At the SCAN level, Li2CdGeO4 (space group #7) shows a density of 4.63 g/cm³.

At the r2SCAN meta-GGA level, NiCu4Zn (space group #65) shows a density of 9.11 g/cm³, an energy above competing phases of 21 meV/atom, a cohesive energy of 3.68 eV/atom and a states at Fermi level of 0.32 per eV per atom.

At the r2SCAN meta-GGA level, CaScNiGa3 (space group #119) shows a volume of 19.4 Å³/atom.

According to HSE06 hybrid DFT, Rb2O2 (space group Immm) has a calculated band gap of 3.40 eV.

At the r2SCAN meta-GGA level, Ni7Pd (space group #225) shows a volume of 11.2 Å³/atom.

At the r2SCAN meta-GGA level, BaYCuSe3 (space group #63) shows a change of the gap with temperature near 300 K at a fixed lattice, with r2SCAN's phonons of -0.262 meV/K.

According to r2SCAN meta-GGA, interstitial H in Sr3Sc2Si3O12 (space group Ia-3d) has a volume that one added H atom takes up of 7.8 Å³ and a change of the cell's net moment with one H atom added of 0.89 μB.

As measured, Co0.1Ni0.9 (alloy, fcc, Fm-3m) has a saturation moment per atom of 0.712 μB (298 K). According to r2SCAN meta-GGA, CoNi9 (space group #63) has a largest atomic moment of 2.00 μB, a magnetisation of 0.93 T, a size of the spin polarisation at Fermi level of 73 % and a lead of parallel spins over the best other order of 36 meV per magnetic atom.

At the r2SCAN meta-GGA level, CoMnV5N7 (space group #156) (no spin) shows a density of 6.66 g/cm³, a cohesive energy of 5.58 eV/atom and a states at Fermi level of 0.331 per eV per atom.

At the r2SCAN meta-GGA level, a (001)-oriented surface of Ta7C6 (space group #139) shows a work function of 3.46 eV.

At the r2SCAN meta-GGA level, Er5Pd2Cu2 (space group #139) (remark: 4f moments left out; the magnetic order is undecided) shows a largest atomic moment of 0.23 μB, a magnetisation of 0.07 T, a size of the spin polarisation at Fermi level of 11 % and a lead of parallel spins over the best other order of 6 meV per magnetic atom.

According to r2SCAN meta-GGA, Pt3Si (space group #62) has a bulk modulus of 221 GPa.

At the r2SCAN+rVV10 level, a (42-1)-oriented surface of Ti5Fe2Ru8Sn2Si3 (space group #12) (no spin) shows a work function of 4.48 eV.

According to r2SCAN meta-GGA, the (001) surface of Ti4Re3Pd (space group P4/mmm) has a surface energy of 2.63 J/m2.

At the DFT-LDA level, Yb6Nb13C18 (space group R-3) shows a formation energy of -0.55 eV/atom.

At the r2SCAN meta-GGA level, Ta2VSnC2S2 (space group R-3m) shows a volume of 15.1 Å³/atom.

At the r2SCAN meta-GGA level, YAl2 (space group Fd-3m) shows a spin polarisation of the current, negative for the minority spin of 0.00 %, a lowest plasma frequency of any direction of 3.70 eV, a highest plasma frequency of any direction of 3.70 eV, a resistivity times mean free path of 17.5 10⁻¹⁶ Ω m², a resistivity times mean free path, along the best axis of 17.5 10⁻¹⁶ Ω m² and a resistivity times mean free path, along the worst axis of 17.5 10⁻¹⁶ Ω m².

At the r2SCAN+rVV10 level, a (210)-oriented surface of MgIn2Se4 (magnesium indium selenide) (space group #227) shows a surface energy of 0.55 J/m2.

At the r2SCAN meta-GGA level, ZnAlNS (space group #29) shows a density of 4.03 g/cm³, an energy above competing phases of 192 meV/atom and a cohesive energy of 4.32 eV/atom.

According to HSE06 hybrid DFT, Na23AgSi12O36 (space group #1) has a calculated band gap with spin-orbit coupling of 4.75 eV, a density of 2.77 g/cm³ and an energy above competing phases of 2 meV/atom.

According to the study of doping limits (r2SCAN+rVV10, against HSE06's band edges), MgHg2CdTe4 (space group #121) has a p-type doping limit above the valence-band top of 0.04 eV and a n-type doping limit below the conduction-band bottom of -0.08 eV.

According to r2SCAN meta-GGA, CaAl2SiO4(OH)4 (space group #88) has an electronic permittivity by r2SCAN of 2.75.

At the r2SCAN+rVV10 level, a (130)-oriented surface of BiMnSbS4 (space group #36) shows a surface energy of 0.49 J/m2.

According to r2SCAN meta-GGA, RbNaSm2O4 (space group #194) has a bulk modulus of 82 GPa.